First-principles data

## β-NaFeO2-type magnesium silicon nitride, (001) biaxial strain, ε∥ = +1.6%, ε⊥ = 0
r²SCAN results
energy difference ΔE with respect to the unstrained lattice: 7.779 meV atom⁻¹
half-trace of the in-plane stress tensor (compression negative): 7.091 GPa

## CdMgZn2Te4 (space group I-4)
r2SCAN+D3(BJ) results
me*: 0.14 m₀